TASK predicts that an O vacancy near the interface of amorphous SiO2 on amorphous InGaZnO4 (model 2) (1.7 Å into the amorphous SiO2 from interface 1) (remark: one site in one model; a metastable level in HSE06; a nearby site is lower; a lower state of another sort isn't counted; includes a wider rearrangement of the stack; the same calculation in HSE06 missed its lab check) has an E(+2/+1) − EV, with EV of amorphous InGaZnO4 of 1.88 eV and an E(+1/0) − EV, with EV of amorphous InGaZnO4 of 0.72 eV.
HISS predicts that an O vacancy near the interface of amorphous Al2O3 on amorphous InGaZnO4 (5.1 Å into the amorphous InGaZnO4 from interface 2, at a site bonded to 2 In + 2 Zn) (remark: one site in one model; the glass itself may hold the carrier; includes a wider rearrangement of the stack; not converged with the cell's size; a lower structure may be missing; the same calculation in HSE06 missed its lab check) has an E(+2/0) − EV, with EV of amorphous InGaZnO4 of 3.32 eV.